Calculated properties

- (101) surface of α-cristobalite SiO2 with a single-silanol density of 4.9 nm⁻², etch step (*O)3Si(CH3) + HCl(g) → (*O)3SiCl + CH4(g) (HCl replacing CH3), in-plane cell area of 1.63 nm²: transition-state theory on rev-vdW-DF2//r2SCAN+rVV10 (remark: r2SCAN+rVV10 missed its lab check on barriers) decadic logarithm of the barrier-crossing rate constant in s⁻¹ from the adsorbed state at 25 °C -22.0, decadic logarithm of the barrier-crossing rate constant in s⁻¹ from the adsorbed state at 250 °C -7.2, decadic logarithm of the barrier-crossing rate constant in s⁻¹ from the adsorbed state at 600 °C 0.6